First-principles data

| formula | space group | functional | result |
|---|---|---|---|
| BaZn₂ | #12 | r²SCAN | interband ε2 (3 eV) 9.3; interband ε2 (5 eV) 3.7 |
| Hf2AuAl2 | P4/mbm | r²SCAN | absorption of a small sphere in water (400 to 700 nm) 11 μm²/μm³; absorption of a small sphere in water (700 to 1350 nm) 4.3 μm²/μm³ |
| W₂MnB₂ | #127 | r²SCAN | permittivity at 633 nm (ε1) 0.01; permittivity at 633 nm (ε2) 24 |
| MnCu₅Au₆ | #10 | r²SCAN | states at Fermi level with spin-orbit coupling 0.31 per eV per atom |